| compound | space group | system | method | result | experimental value |
|---|---|---|---|---|---|
| Hf₂ZrVN₄ | P6̄m2 | - | TM | electronic DOS in a window of about ±0.2 eV centered on the Fermi energy 0.538 states/eV per atom | - |
| Ni₃Ga₂Al | P4/mmm | - | HSE | electronic DOS in a window of about ±0.2 eV centered on the Fermi energy 0.313 states/eV per atom | - |
| K3O4Br | I4/mmm | - | AM05 | electronic DOS in a window of about ±0.2 eV centered on the Fermi energy 1.616 states/eV per atom | - |
| TiNb2C2 | Immm | - | GGA-PBEsol | electronic DOS in a window of about ±0.2 eV centered on the Fermi energy 0.476 states/eV per atom; VRH shear modulus G 122.1 GPa; isotropic Young's modulus in the Voigt–Reuss–Hill (VRH) scheme 308.3 GPa; Poisson's ratio (Voigt–Reuss–Hill average) 0.262; polycrystalline longitudinal elastic wave velocity v_l 7.473 km s⁻¹; polycrystalline shear wave velocity 4.242 km s⁻¹ | - |
| CoPt₃ | Pm3̄m | - | TM | electronic DOS in a window of about ±0.2 eV centered on the Fermi energy 0.861 states/eV per atom; Fermi velocity averaged over the Fermi surface 3.772 10⁵ m/s; spin polarization ratio near the Fermi energy -15.33 %; maximum spin magnetic moment on a single atom 2.087 μ_B | ordered moment = 1.64 μB (L1_2 ordered, for Co, bulk, chemically ordered, polarized neutron scattering) |
| TiSe₂ | I4₁/amd | - | WC | electronic DOS in a window of about ±0.2 eV centered on the Fermi energy 0.367 states/eV per atom | - |
| C40 TaSi2 | P6422 | - | MS-PBEl | electronic DOS in a window of about ±0.2 eV centered on the Fermi energy 0.356 states/eV per atom | - |
| V₂CrFe | Fm3̄m | - | GGA-PBEsol | electronic DOS in a window of about ±0.2 eV centered on the Fermi energy 0.503 states/eV per atom; Fermi velocity averaged over the Fermi surface 2.770 10⁵ m/s | - |
| Rh2CdHg3 | Cmmm | -3% uniaxial strain along [010] | HSE | electronic DOS in a window of about ±0.2 eV centered on the Fermi energy 0.267 states/eV per atom; strain energy 4.943 meV per atom; stress along the uniaxial loading direction (positive for tension) -2.657 GPa | - |
| BaPt₂Zn₂ | I4/mmm | at 1 GPa | GGA-PBEsol | electronic DOS in a window of about ±0.2 eV centered on the Fermi energy 0.379 states/eV per atom | - |
| ZnTi5 | P-6m2 | on the lattice of MgTi5 | WC | electronic DOS in a window of about ±0.2 eV centered on the Fermi energy 1.027 states/eV per atom | - |
| TiGe₂ | P6₂22 | - | GGA-PBEsol | electronic DOS in a window of about ±0.2 eV centered on the Fermi energy 0.458 states/eV per atom | - |
| orthorhombic Cu2GeSe3 | Imm2 | -1% biaxial strain in the (010) plane | TM | electronic DOS in a window of about ±0.2 eV centered on the Fermi energy 0.125 states/eV per atom | - |
| LaNi₄In | F4̄3m | - | HSE | electronic DOS in a window of about ±0.2 eV centered on the Fermi energy 0.405 states/eV per atom; VRH shear modulus G 33.03 GPa; isotropic Young's modulus in the Voigt–Reuss–Hill (VRH) scheme 91.09 GPa; single-crystal elastic constant C11 165.6 GPa; single-crystal elastic constant C12 104.9 GPa; single-crystal elastic constant C44 34.96 GPa | - |
| VPd2 | Immm | -2.4% uniaxial strain along [001], other dimensions held | GGA-PBEsol | electronic DOS in a window of about ±0.2 eV centered on the Fermi energy 0.814 states/eV per atom; Fermi velocity averaged over the Fermi surface 4.061 10⁵ m/s; strain energy 9.521 meV per atom; stress along the uniaxial loading direction (positive for tension) -9.572 GPa | - |
| V3Al | Pm-3n | +1.5% uniaxial strain along [110], other dimensions held | DFT-LDA | electronic DOS in a window of about ±0.2 eV centered on the Fermi energy 1.829 states/eV per atom; maximum spin magnetic moment on a single atom 0.000 μ_B | - |
| Hf₄Al₂CF | P3̄m1 | on the lattice of Hf4Al2CN | r²SCAN | electronic DOS in a window of about ±0.2 eV centered on the Fermi energy 0.341 states/eV per atom | - |
| Nb₂RuCu | Fm3̄m | - | BEEF-vdW | electronic DOS in a window of about ±0.2 eV centered on the Fermi energy 1.345 states/eV per atom; Fermi velocity averaged over the Fermi surface 2.415 10⁵ m/s; direction-averaged Drude plasma frequency 4.755 eV; bulk resistivity × MFP, directional mean 7.111 10⁻¹⁶ Ω m² | - |
| BaMgPd₂Zn₂ | P3̄m1 | - | AM05 | electronic DOS in a window of about ±0.2 eV centered on the Fermi energy 0.423 states/eV per atom | - |
| Ag₃PSe₄ | P4̄3m | - | GGA-PBEsol | electronic DOS in a window of about ±0.2 eV centered on the Fermi energy 0.197 states/eV per atom; VRH shear modulus G 11.13 GPa; isotropic Young's modulus in the Voigt–Reuss–Hill (VRH) scheme 31.37 GPa; single-crystal elastic constant C11 66.33 GPa; single-crystal elastic constant C12 53.24 GPa; single-crystal elastic constant C44 15.88 GPa | - |
| AgCu₂Al₃ | P3̄m1 | - | HSE | electronic DOS in a window of about ±0.2 eV centered on the Fermi energy 0.302 states/eV per atom | - |
| Ti₂SnS₅Se | P3m1 | - | optB86b-vdW | electronic DOS in a window of about ±0.2 eV centered on the Fermi energy 0.145 states/eV per atom | - |
| Ag₂Rh₅ | I4/mmm | +3% uniaxial strain along [001] | r²SCAN-L | electronic DOS in a window of about ±0.2 eV centered on the Fermi energy 1.185 states/eV per atom | - |
| HfZrCSe | P-6m2 | on the lattice of HfZrCS | DFT-LDA | electronic DOS in a window of about ±0.2 eV centered on the Fermi energy 0.160 states/eV per atom | - |
| Y₃C₂ | R3̄m | - | HSE06+D3(BJ) | electronic DOS in a window of about ±0.2 eV centered on the Fermi energy 0.211 states/eV per atom | - |
| Sc4SbGaN2 | P-6m2 | - | r²SCAN | electronic DOS in a window of about ±0.2 eV centered on the Fermi energy 0.440 states/eV per atom | - |
| ZrAuBr₆ | P1̄ | - | MS-B86bl | electronic DOS in a window of about ±0.2 eV centered on the Fermi energy 0.559 states/eV per atom | - |
| WZnAl₂ | I4̄m2 | -1% biaxial strain in the (001) plane | WC+SOC | electronic DOS in a window of about ±0.2 eV centered on the Fermi energy 0.136 states/eV per atom | - |
| Ba2SrCaAu | P4/mmm | - | HISS+SOC | electronic DOS in a window of about ±0.2 eV centered on the Fermi energy 0.773 states/eV per atom | - |
| Hf₃ON | R3m | - | HISS | electronic DOS in a window of about ±0.2 eV centered on the Fermi energy 0.268 states/eV per atom | - |
| NiAuIn₂ | P4/mmm | at 10 GPa | r²SCAN | electronic DOS in a window of about ±0.2 eV centered on the Fermi energy 0.250 states/eV per atom; Fermi velocity averaged over the Fermi surface 11.18 10⁵ m/s | - |
| Au₃Ag | Pmm2 | - | r²SCAN | electronic DOS in a window of about ±0.2 eV centered on the Fermi energy 0.309 states/eV per atom; Fermi velocity averaged over the Fermi surface 11.14 10⁵ m/s | - |